First-principles data

Sc₄Y₃N₇ (space group R3̄m, No. 166), R3̄m-ordered, unlike-pair fraction 43% / PET-MAD-S 1.6 (machine-learned potential) / volume per atom: 12.7 Å³/atom
ordered Ge₀.₀₆₂₅Si₀.₉₃₇₅ (space group Amm2, No. 38), (010) biaxial strain, ε = +0.5% / r²SCAN / longest Ge bond length in the first coordination shell: 2.402 Å / out-of-plane strain ε_⊥ for the (010) orientation: -0.229 %
InAsO₄ (space group P3₁21, No. 152), fixed InPO₄ cell / r²SCAN / calculated E_g^dir: 3.040 eV
ordered Cd₀.₅Hg₀.₅Se₀.₅Te₀.₅ (space group P3m1, No. 156), (0001) biaxial strain, ε = -3% / r²SCAN / energy difference ΔE with respect to the unstrained lattice: 13.88 meV/atom / avg. in-plane stress (+ = tension): -2.338 GPa
Ti₂ZrWSi₈ (space group Amm2, No. 38) / GGA-PBE (remark: doubtful: it includes the strain energy of another functional's geometry) / heat of formation: -0.42 eV atom⁻¹
CoMn₃Si₄ (space group R3, No. 146), -3% axial strain in the [0001] direction / PET-OMat-S (machine-learned potential) / volume per atom: 11.2 Å³/atom
MgCs₃Br₅ (space group I4/mcm, No. 140) / r²SCAN / heat of formation: -2.07 eV atom⁻¹
VSc₂ (space group P6̄m2, No. 187) / revPBE (remark: doubtful: it includes the strain energy of another functional's geometry) / heat of formation: 0.26 eV atom⁻¹
Sn₄C₉Si₃ (space group P3m1, No. 156), (0001) biaxial strain, ε = +2.4% / BLYP / DOS near E_F (about ±0.4 eV): 0.156 states/eV per atom
MgKSb (space group P4/nmm, No. 129), (110) biaxial strain, ε = -3% / DFT-LDA / lowest zone-centre optic mode frequency (negative when imaginary): 77.67 1/cm
InTaS₂ (space group P6̄m2, No. 187), +0.5% axial strain in the [11̄00] direction / GGA-PBEsol / average lateral strain: -0.079 %
YSc2Ga2N5 (space group R3m), on the lattice of YSc2In2N5 / DFT-LDA / CBM effective mass: 0.47 mₑ
In₂O (space group Pn3̄m, No. 224) / GGA-PBEsol (remark: without LO-TO splitting) / highest phonon wavenumber at q = 0 (without LO–TO splitting): 319 1/cm
CoNiCu (space group P3m1) / r²SCAN / net magnetic moment μ: 0.82 μB per atom
ZrPbO₃ (space group I4/m, No. 87) / GGA-PBEsol / a: 13.09 Å / c lattice constant: 3.962 Å / ρ: 6.784 g cm⁻³ / mean distance to the closest neighbouring atom: 2.023 Å / minimum distance from Pb to any other atom: 2.220 Å; vs observed: ZrPbO3 (Pbam): density = 8.3 g/cm³
ordered Ge₀.₇₅Sn₀.₂₅ (space group P3̄m1, No. 164), (0001) biaxial strain, ε = -1.6% / GGA-PBE / lowest zone-centre optic mode frequency (negative when imaginary): 36.84 1/cm
TiSe₂, free-standing 2D crystal / PET-OMat-S (machine-learned potential) / lowest zone-centre optic mode frequency (negative when imaginary): 52.30 1/cm
galena (PbS) / r²SCAN+rVV10 / calculated bandgap: 0.59 eV; vs observed: band gap = 0.41 eV (bulk)
Cd2AgZn (space group Fm-3m) / r²SCAN / DOS near E_F (about ±0.2 eV): 0.186 states/eV per atom / Fermi velocity averaged over the Fermi surface: 16.05 10⁵ m/s / C11: 74.56 GPa / C12: 79.46 GPa / C44: 37.85 GPa
MnTe₂ (space group P6₃/mmc, No. 194) / DFT-LDA (remark: doubtful) / energy difference ΔE with respect to the Pa3̄ phase: 34.41 meV/atom
TiBiSc2O6 (space group R32) / SCAN (remark: doubtful: it includes the strain energy of another functional's geometry) / heat of formation: -2.84 eV atom⁻¹
Pb₂SbNbO₆ (space group P4/mmm, No. 123) / GGA-PBE / DOS near E_F (about ±0.2 eV): 0.222 states/eV per atom
α-Ta2C (space group P-3m1), -2% biaxial strain in the (0001) plane / MS2 (remark: doubtful) / Fermi velocity averaged over the Fermi surface: 4.115 10⁵ m/s
Li2BiSbO6 (space group P4/m) / GGA-PBEsol (remark: doubtful: the gap is so narrow that the bands may be crossed or inverted) / calculated E_g^dir: 0.712 eV